Simulation summary

tetragonal calcium titanium oxide perovskite (+2.4% (001) biaxial strain) was studied in r2SCAN, where its theoretical E_g^dir equals 2.593 eV. Measurements on unstrained CaTiO3 (orthorhombic perovskite, Pnma) find a smallest direct gap of 3.5 eV (Gamma-Gamma, approximate).
rutile stannic oxide (+1.2% [100]/[001] shear strain) was studied in HSE06@PBE, where its theoretical E_g^dir equals 2.722 eV. Experimentally, unstrained SnO2 (rutile, P42/mnm) has a band gap of 3.7 eV (0 K).
PbFCl-type CaFCl was studied in vdW-DF2, where its theoretical E_g^dir equals 5.737 eV.
vacancy-ordered double perovskite rubidium hexachlorotitanate (#225) was studied in HSE06, where its theoretical E_g^dir equals 3.552 eV.